DFT results

compound; space group; theory; shear modulus [GPa]; Young's modulus (Y) [GPa]
Y₂Mo₂O₇; I4₁/a; r2SCAN+U; 92; 239
Sr₂MgCdAs₂Se; P2/m; r2SCAN; 34; 84
TiNbN₂; P4/nmm; r2SCAN; 157; 403
LaNi2Ir3; Amm2; r2SCAN; 79; 210
CaNiP₂O₇; P1̄; r2SCAN+U; 48; 122
PdTi11O24; Pmmm; r2SCAN+U; 115; 296
Ce₂O(PO₄)₂; Cmce; r2SCAN+U; 37; 101
Li4HgGe2O7; Cc; r2SCAN; 33; 86
Cs₃Ga₁₃As₁₀; R3̄; r2SCAN+rVV10; 40; 96
KBiS₂; Fd3̄m; r2SCAN+rVV10; 28; 70
AgPo; P63/mmc; r2SCAN; 12; 33
IrPd₃Sb₄; P3̄m1; r2SCAN; 35; 97
CsMnSe2; C2/c; r2SCAN+rVV10; 7; 19
Li₃Mg₂₂TiGe₁₃; R3; r2SCAN; 41; 97
ScTaGe; Pnma; r2SCAN; 65; 167
Yb₄Os₇Ge₆; Im3̄m; r2SCAN; 96; 244
Ca4AlSi3; Imm2; PBEsol; 37; 89
Co₉Ti₃Si₁₆B₂O₅₀; Cm; r2SCAN+U+rVV10; 35; 89
NaY4GaS4; I4/m; PBEsol; 39; 99
Y₂AgAlO₅; P6̄m2; r2SCAN; 38; 104
Na₂BeSiSe₄; Pc; r2SCAN; 17; 44
Ni₄GaSi₇; Cm; r2SCAN; 96; 242
Li2Nb3O6; P-31m; r2SCAN; 70; 175
Ba4GeSiAs8; I-4; r2SCAN+rVV10; 25; 64
SbSiTe₃; R3̄; r2SCAN+rVV10; 14; 35
MgGeTeO₆; P3̄1c; r2SCAN+rVV10; 82; 208
Sc₆Al₄B₉; P3̄m1; r2SCAN; 113; 268
monoclinic NbO(PO₄); -; r2SCAN; 53; 122
TlPrF₄; Pnma; r2SCAN; 23; 61
Li₂Te·2H₂O; Cmmm; r2SCAN+rVV10; 14; 35
Mg₃FeSi₄O₁₂; Pm; r2SCAN+U; 171; 420
Na₄Rh₂As₄H; P4/mnc; r2SCAN+rVV10; 48; 119